Simulation summary

* trigonal ordered W₀.₅Mo₀.₅SeTe (space group P3m1): PBE+D3(BJ) volume 21.9 Å³ per atom
* trigonal Fe₂Mn (space group P3̄m1), -0.75% biaxial strain in the (0001) plane: WC net magnetic moment 1.67 μB per atom
* VSe2 (space group P-3m1): PBE+D3(BJ) (remark: doubtful) mean Fermi velocity 3.379 10⁵ m/s
* LiI (space group Fm-3m): PBE+D3 static dielectric constant 17.8 [observed: static permittivity 16.85]
* RbAgI2 (space group P-3m1): GGA-PBE volume 38.8 Å³ per atom
* trigonal ZrCaCSe (space group P3m1): vdW-DF (remark: doubtful) hole mass (harmonic mean over directions) 2.179 m_e
* monoclinic CuPt (space group C2/m), C2/m order: GGA-PBEsol density 16.04 g/cm³, mean distance to the nearest neighbour 2.655 Å, lattice constant a 4.608 Å, lattice constant b 8.009 Å, lattice constant c 4.625 Å, β of the conventional cell 109.8 ° [observed: CuPt (hongshiite, R-3m): density 15.75 g/cm³]
* hexagonal Al₃C₂Si (space group P6₃/mmc): GGA-PBEsol density of states within about 0.4 eV of the Fermi level 0.308 states/eV per atom, shear modulus (Hill average) 57.35 GPa, Young's modulus (Hill average) 149.3 GPa, elastic constant C11 215.2 GPa, elastic constant C12 69.93 GPa, elastic constant C13 82.92 GPa